crystal	symmetry	case	functional	remark	result
a-InGaZnO4 (cooling rate 3 K/ps)	-	Zn atom (bonded to 4 O; 3.95 Å from the defect) at an O vacancy (charge 0; the missing O was bonded to 2 In, 1 Ga and 1 Zn; nearest metals Zn at 1.5 Å, In at 1.9 Å, Ga at 2.1 Å, In at 3.0 Å and Ga at 3.6 Å)	LAK on r²SCAN geometries	such values missed their lab check; a learned potential made the glass; includes a lasting rearrangement of the glass	quadrupole coupling C_Q of ⁶⁷Zn -25.6 MHz
amorphous Si3N4 with 4.3 NH2 and 4.3 NH per nm²	-	reaction N-H* + MoO2Cl2 → N-MoO2Cl* + HCl at a full inhibitor layer of CF3C2H4SH (bound by CF3C2H4SH + NH2* → C3H4SF3* + NH3; 3.4 per nm²), 1.16 nm² cell	HSE06-D3(BJ)//r²SCAN+rVV10	not checked against measurements; an unconfirmed saddle; its edge-sharing tetrahedra may be unusually reactive; one patch of a glass that a learned potential made; the slab has a lower form	transition-state energy (relative to the separated reactants) 0.78 eV; activation barrier (from the adsorbed state) 1.30 eV
hydroxylated monoclinic HfO2(-111) with 2.3 terminal and 2.3 bridging OH per nm², after adsorption of 1.5 HF per nm²	-	A = 1.31 nm² per surface cell	r²SCAN+rVV10	-	shift of the vacuum level from the unmodified surface (against the potential deep in the slab) -0.28 eV
cubic hafnium mononitride (HfN)	No. 225	glide on (110) with slip vector 1/2[1-10], biaxially stretched by 2% in the plane	r²SCAN	not checked against measurements	unstable stacking fault energy (relaxed only along the normal) 1310 mJ/m²; fraction of the slip at the energy's maximum (relaxed only along the normal) 0.3; greatest restoring stress (relaxed only along the normal) 23.20 GPa
bare Cu(111)	-	reaction Hf(NMe2)4 → Hf(NMe2)3* + NMe2* (Hf(NMe2)4 = tetrakis(dimethylamido)hafnium) at a full inhibitor layer of methanethiol (bound by MeSH → CH3S* + ½ H2; 6.1 per nm²), 1.48 nm² cell	rev-vdW-DF2//r²SCAN+rVV10	not checked against measurements; a surface atom is drawn up, over an unknown barrier; an unconfirmed saddle	transition-state energy (relative to the separated reactants) 1.55 eV; activation barrier (from the adsorbed state) 2.14 eV
cyclo[CCHCHCHCH]* → cyclo[CCCHCHCH]* + H* on the Al-terminated (100) surface of RuAl	-	-	harmonic transition-state theory on rev-vdW-DF2	this method missed its lab check on barriers	log10 of the forward rate constant in s⁻¹ (200 °C) -3.2; log10 of the forward rate constant in s⁻¹ (300 °C) -0.4; log10 of the forward rate constant in s⁻¹ (400 °C) 1.6; log10 of the backward rate constant in s⁻¹ (300 °C, per site at unit coverages) -0.9
the gas-phase dissociation nOctSH⁻ (in loosely held pieces) → CH3CH2CH2CH2CH2CH2CH2⁻ + CH2SH	-	parent molecule: 1-octanethiol	ωB97M-V//ωB97X-D3(BJ)	not checked against measurements; the ion is at best metastable	dissociation energy at 0 K 2.98 eV
aqueous [Ta(O2)2(OH)(H2O)3] complex	-	distorted dodecahedral, singlet, ligand bound by 4 O; ligand, in any protonation state: peroxide	ωB97M-V/SMD//B3LYP-D4 with no outer waters	-	intrinsic atomic orbital charge on Ta 1.92 e; mean intrinsic atomic orbital charge per O2 ligand -1.03 e; intrinsic atomic orbital charge on the hydroxide ligand -0.46 e; mean intrinsic atomic orbital charge per water ligand 0.20 e; intrinsic atomic orbital charge on the most positive H 0.443 e
Ta(HCl)(NH)Cl3 adsorbed on N-terminated ε-TaN(10-11)	-	-	optB88-vdW//rev-vdW-DF2	the same calculation in rev-vdW-DF2 missed its lab check; some starts fell apart, so it may be short-lived	formation energy (against Ta(s), HCl(g), NH3(g) and H2(g)) -7.34 eV
hexagonal La2B3Br	No. 187	r2SCAN lattice parameters and atomic positions	PBEsol + Boltzmann transport with a constant mean free path	not checked against measurements	transverse orbital magnetoresistance Δρ/ρ (averaged over three axes, with field times mean free path at 100 T nm) 4.5 %; transverse orbital magnetoresistance Δρ/ρ (averaged over three axes, with field times mean free path at 1000 T nm) 99 %; longitudinal orbital magnetoresistance Δρ/ρ (averaged over three axes, with field times mean free path at 100 T nm) 2.0 %; longitudinal orbital magnetoresistance Δρ/ρ (averaged over three axes, with field times mean free path at 1000 T nm) 32 %
monoclinic P21/c Hf0.5Zr0.5O2 with 6.25% cation-site La doping and 1.56% of O sites vacant for charge compensation	-	epitaxially strained to the (001) plane of the polar phase at +1% biaxial strain, in its own lowest-energy orientation, single Hf15Zr15La2O63 SQS	LDA	not checked against measurements	energy relative to the polar Pca21 film -18.4 meV per formula unit
antipolar orthorhombic (Pbca) Hf0.25Zr0.75O2 doped with 6.25 cat.% Ce	-	fully relaxed, single Zr23Hf7Ce2O64 SQS	HSE06 on r²SCAN+rVV10 geometries	not checked against measurements	highest filled level relative to the polar Pca21 phase's (aligned at the anions) -0.12 eV; lowest empty level relative to the polar Pca21 phase's (aligned at the anions) 0.02 eV
gas-phase EI fragmentation Mo(SiH3)F5 + e⁻ → [Mo(SiH3)F4]⁺ (rearrangement ion) + F + 2e⁻	-	-	ωB97M-V//ωB97X-D3(BJ)	not checked against measurements	thermochemical threshold energy at 0 K 10.83 eV
amorphous In-Ga-Zn oxide (In:Ga:Zn = 4:1:1)	-	In atom (bonded to 4 O and 1 H; to 5 O without the defect; 2.16 Å from the defect) at an O vacancy holding two H (charge +2; as one H on metal and a hydroxyl; the missing O was bonded to 4 In; nearest metals In at 2.1 Å, In at 2.2 Å, In at 2.3 Å, In at 2.7 Å and In at 3.6 Å)	r²SCAN	such values missed their lab check, which had only other elements; a learned potential made the glass; includes a lasting rearrangement of the glass	quadrupole coupling C_Q of ¹¹⁵In 258 MHz; field-gradient asymmetry η 0.55
gas-phase reaction [Y(SiH3)3]2 → 2 Y(SiH3)3	-	-	r²SCAN-D4//PBE0-D3(BJ)	not checked against measurements	dissociation enthalpy at 298 K 369.5 kJ/mol
WF + OH dissociation channel of the isolated WF(OH) molecule	-	-	r²SCAN-D4//ωB97X-D3(BJ)	not checked against measurements; a ground state's spin is unsure	bond dissociation energy at 0 K 4.95 eV